Simulation summary

RaPbTeO6 (11-20) (P312, No. 149), 5.5 Å film by GAM → ionization energy 6.66 eV
delafossite PtCoO2, Se_Co defect, 1 in 7 by DFT-r2SCAN → density of states within about 0.4 eV of the Fermi level 0.422 states/eV per atom
Ta2Ru (I4/mmm), (001) surface, 14.5 Å film by HISS+SOC → work function 4.24 eV
Cu2SiSe3 (Cmc21) by DFT-PBEsol → mean electron mass 0.08 m_e
Ba2SrPd (Immm), (010) surface, 12.1 Å film by DFT-PBEsol → surface energy 0.41 J/m2
Ba3Ti2PbO9 (Amm2) by DD-RSH-CAM → calculated widest gap near the Fermi level 2.505 eV, calculated gap between filled and empty levels 2.505 eV
KAgF5, (100) surface slab, about 13 Å thick (on the ordered crystal's own axes), with Br for the outermost F by HISS → calculated band gap 0.00 eV
Cu4Hg2SiGeS4Se4 (P1, No. 1) by MACE-MPA-0 (machine-learned potential) → shear modulus (Hill average) 21.39 GPa, Young's modulus (Hill average) 57.34 GPa, highest zone-centre vibration of the computed cell 427.0 cm⁻¹, energy of mixing from Cu2HgGeS2Se2 and Cu2HgSiS2Se2 in the C2 structure 1.331 meV/atom, Poisson's ratio (Hill average) 0.340, longitudinal speed of sound in a polycrystal 3.941 km/s